DFT results

bare molybdenum (110) substrate, band of the wag of CH2 bonded to C and Ru (the lower in wavenumber of 2 such; one mode per cell) at the reacting site after the step Ru(dmbd)(CO)3 → Ru(dmbd)(CO)2* + CO* (dmbd = 2,3-dimethylbutadiene), 1.1 nm² cell / r2SCAN+rVV10 (remark: such values missed their lab check in r2SCAN+rVV10; the product may have lower forms) / harmonic wavenumber 890 cm-1 / harmonic wavenumber with D in place of H 693 cm-1
hydroxyl-covered monoclinic ZrO₂(1̄11) with 4.5 bridged OH groups per nm², band of the bend of OH bonded to two Zr (the lower in wavenumber of 2 such; one mode per cell) at the reacting site before the step O-H* + O-HfCl3* → (O)2HfCl2* + HCl (earlier: HfCl4 binds at O-H and loses Cl as HCl), 1.3 nm² cell / DFT (PBEsol) (remark: such values missed their lab check in r2SCAN+rVV10) / harmonic wavenumber 744 cm-1
hydroxylated α-cristobalite SiO₂(101) (single silanols, 4.9 OH/nm²), band of the symmetric Si-O stretch of O bonded to two Si (mixed with the Si-C stretch of CH2 bonded to C and Si; skeletal bend at Si bonded to C and three O; one mode per cell) at the reacting site after the step O-H* + Si(nPr)(OMe)3 → O-Si(nPr)(OMe)2* + MeOH, 1.6 nm² cell / rev-vdW-DF2 (remark: such values missed their lab check in r2SCAN+rVV10; the product may have lower forms; less sure, as it couples to atoms that were held) / harmonic wavenumber 735 cm-1
4H-SiC(0001) surface with each topmost Si atom terminated by one OH group, band of the O-H stretch of hydrogen-bonded OH bonded to Si (the 3rd highest in wavenumber of 3 such; one mode per cell) at the reacting site after the step O-H* + HfCl4 → O-HfCl3* + HCl, 1.0 nm² cell / r2SCAN+rVV10 (remark: an idealized termination; the product may have lower forms) / harmonic wavenumber 3423 cm-1 / harmonic wavenumber with D in place of H 2497 cm-1
ferroelectric orthorhombic HfO₂, missing O atom next to a N atom occupying an O lattice site, charge +3, at a 3-fold site of O, C1 symmetry, local vibrational mode: the only one, mainly a stretch of O-N / PBEsol at r2SCAN's lattice (remark: its lab check passed, but had no case like this; may lie within the host's longitudinal optical band) / harmonic wavenumber 838 cm-1
zinc-blende CdTe in F-43m, P on Te's site next to P on Te's site, charge +1, C2v symmetry, local vibrational mode: the highest of 5, shared by the defect's P and P / HSE06 at r2SCAN's lattice / harmonic wavenumber (64-site cell, one k-point) 484 cm-1
ZnTe, interstitial H atom next to a missing Te atom, charge +1, C2v symmetry, local vibrational mode: the 2nd highest of 4 found about its light atoms, a bend or wag of H across its bonds to Zn and Zn / RPBE at r2SCAN's lattice / harmonic wavenumber (64-site cell, one k-point) 741 cm-1
amorphous InGaZnO₄ surface with 6.9 OH groups per nm², band of the Si-H stretch of SiH2 bonded to N and O (the lower in wavenumber of 2 such; one mode per cell) at the reacting site before the step O-SiH2(NEt2)* + H2O → O-SiH2(OH)* + HNEt2 (earlier: SiH2(NEt2)2 binds at O-H and loses NEt2 as HNEt2), 1.2 nm² cell / DFT (PBEsol) (remark: such values missed their lab check in r2SCAN+rVV10; one small patch, and a learned potential made the glass) / harmonic wavenumber 2052 cm-1
β-Si₃N₄(0001) (NH₂: 6.0 nm⁻², NH: 6.0 nm⁻²), loss peak (mostly the scissor of NH2 bonded to Si) in the infrared difference spectrum (after less before, reacting groups only, field normal to the surface, 20 cm-1 line width) of the step N-H* + RuCp2 → N-Ru(C5H5)* + CpH, 1.5 nm² cell / r2SCAN+rVV10 (remark: such values missed their lab check in r2SCAN+rVV10; the product may have lower forms) / harmonic wavenumber 1532 cm-1
2H-WSe₂, interstitial H atom next to an O atom occupying a Se lattice site, 2H polytype, at the measured lattice, charge 0, C3v symmetry, local vibrational mode: the 3rd highest of 4 / HSE06 hybrid DFT / harmonic wavenumber (72-site cell, one k-point) 448 cm-1
bare iridium (111) substrate, band of the antisymmetric deformation of CH3 bonded to Pt (6 modes per cell) at the reacting site after the step Pt(MeCp)Me3 → C9H15Pt* + H* (Pt(MeCp)Me3 dissociates at a C-H bond of the ring's methyl), 1.0 nm² cell / rev-vdW-DF2 (remark: such values missed their lab check in r2SCAN+rVV10; the product may have lower forms) / harmonic wavenumber (intensity-weighted mean) 1403 cm-1
Si(100)-(2×1) surface made up of H–Si–Si–NH₂ dimers with all NH₂ groups on one side of the row, band of the C-H stretch of CH2 bonded to C and N (the higher in wavenumber of 2 such; 3 modes per cell) at the reacting site after the step N-H* + Hf(NEtMe)4 → N-Hf(NEtMe)3* + HNEtMe, 1.2 nm² cell / rev-vdW-DF2 (remark: the product may have lower forms) / harmonic wavenumber (intensity-weighted mean) 2921 cm-1
2H-WS₂ in P6₃/mmc, interstitial H atom next to a Nb atom occupying a W lattice site, 2H polytype, at the measured lattice, charge 0, C2v symmetry, local vibrational mode: the 2nd highest of 5 / r2SCAN meta-GGA / harmonic wavenumber 1592 cm-1 / harmonic wavenumber (D in place of the defect's H) 1128 cm-1
tetragonal HfSiO₄ in I4₁/amd, Y atom occupying a Hf lattice site next to a P atom occupying a Si lattice site, charge 0, C2v symmetry, local vibrational mode: the only one / r2SCAN meta-GGA (remark: its lab check passed, but had no case like this; may lie within the host's longitudinal optical band) / harmonic wavenumber 1137 cm-1
cubic ZnS, missing Zn atom next to an Al atom occupying a Zn lattice site, charge -1, Cs symmetry, local vibrational mode: the 3rd highest of 5 found about its light atoms / HSE06 at r2SCAN's lattice (remark: the defect has a further local mode, which wasn't calculated) / harmonic wavenumber (64-site cell, one k-point) 419 cm-1
hydroxylated α-Al2O3(0001), with 15.3 bridging OH per nm², band of the O-H stretch of OH bonded to two Al (the lower in wavenumber of 2 such; 2 modes per cell) at the reacting site before the step O-H* + HfBr4 → O-HfBr3* + HBr, 1.4 nm² cell / r2SCAN+rVV10 (remark: such values missed their lab check in r2SCAN+rVV10) / harmonic wavenumber (intensity-weighted mean) 3806 cm-1 / anharmonic wavenumber (Morse estimate) 3619 cm-1 / harmonic wavenumber with D in place of H 2769 cm-1
otherwise hydrogen-covered germanium (110) face, band of the bend of GeH bonded to three Ge (2 modes per cell) beside the reacting site before the step PH3(g) → PH2* + H* (at two bonded surface atoms (bare Ge and bare Ge)), 1.4 nm² cell / r2SCAN+rVV10 / harmonic wavenumber (intensity-weighted mean) 579 cm-1 / harmonic wavenumber with D in place of H 413 cm-1
Ru(0001) with 0.25 ML of O in hcp hollows, (2×2), band of the antisymmetric Pt-C stretch of CH3 bonded to Pt (one mode per cell) at the reacting site after the step Pt(MeCp)Me3 → Pt(MeCp)Me2* + Me*, 1.0 nm² cell / r2SCAN+rVV10 (remark: such values missed their lab check in r2SCAN+rVV10; the product may have lower forms) / harmonic wavenumber 525 cm-1 / harmonic wavenumber with D in place of H 484 cm-1
GaN, B atom occupying a Ga lattice site next to an As atom occupying a N lattice site, charge +2, C1 symmetry, local vibrational mode: the 8th highest of 8, mostly of atoms other than the defect's B, in a phonon gap / r2SCAN meta-GGA (remark: its lab check passed, but had no case like this) / harmonic wavenumber 354 cm-1 / harmonic wavenumber (¹⁰B in place of ¹¹B at the defect's B) 354 cm-1
TiN(100) (bare), band of the rock of CH3 bonded to Si (the highest in wavenumber of 3 such; 3 modes per cell) at the reacting site after the step SiMe3Cl → SiMe3* + Cl*, 1.2 nm² cell / DFT (PBEsol) (remark: such values missed their lab check in r2SCAN+rVV10; the product may have lower forms) / harmonic wavenumber (intensity-weighted mean) 817 cm-1
bare hexagonal La₂O₃(0001), band of the symmetric N-C stretch of CH3 bonded to N (one mode per cell) at the reacting site after the step SiMe3(NMe2) → SiMe3* + NMe2*, 1.2 nm² cell / DFT (PBEsol) (remark: such values missed their lab check in r2SCAN+rVV10; the product may have lower forms) / harmonic wavenumber 910 cm-1
zinc-blende SiGe, interstitial O atom next to an interstitial O atom, an ordered alloy, charge 0, Cs symmetry, local vibrational mode: the 5th highest of 7, mostly of atoms other than the defect's O and O / r2SCAN meta-GGA / harmonic wavenumber 459 cm-1 / harmonic wavenumber (¹⁸O in place of ¹⁶O at both of the defect's O) 458 cm-1 / harmonic wavenumber (³⁰Si in place of ²⁸Si at a Si 1.61 Å from the defect's O) 447 cm-1
bare rhodium (111) substrate, band of the rock of CH3 bonded to In (the 2nd highest in wavenumber of 3 such; one mode per cell) at the reacting site after the step InMe3 → InMe2* + Me*, 1.0 nm² cell / r2SCAN+rVV10 (remark: such values missed their lab check in r2SCAN+rVV10; the product may have lower forms) / harmonic wavenumber 664 cm-1 / harmonic wavenumber with D in place of H 500 cm-1
rutile SnO₂ in P4₂/mnm, N atom occupying an O lattice site next to a F atom occupying an O lattice site, charge 0, C2v symmetry, local vibrational mode: the highest of 3 / PBEsol at r2SCAN's lattice (remark: its lab check passed, but had no case like this; may lie within the host's longitudinal optical band) / harmonic wavenumber 795 cm-1